Crystal; Space group; Case; Theory; Volume change [%]
CuPd2AuSn2; P-3m1; at 2.5 GPa; r2SCAN meta-GGA; -1.851
tetragonal Hf2O6PbSn; P4/mmm; at p = 3 GPa; DFT (PBEsol); -1.582
tetragonal Pb2STe; P4/nmm; at p = 1.5 GPa; r2SCAN meta-GGA; -2.926
tetragonal Co2O6SrZr; P4/mmm; at p = 12 GPa; DFT (PBEsol); -4.758
hexagonal AgK5Te3; P-62m; at p = 1 GPa; DFT (PBEsol); -8.103
tetragonal NbRu4Ta3; I4/mmm; at p = 12 GPa; DFT (PBE); -4.405
Hf3TiS8; I-42m; at 9 GPa; DFT (PBEsol); -7.453
TaWAs2Cl2; P-6m2; at 8 GPa; PBE+D3(BJ); -9.444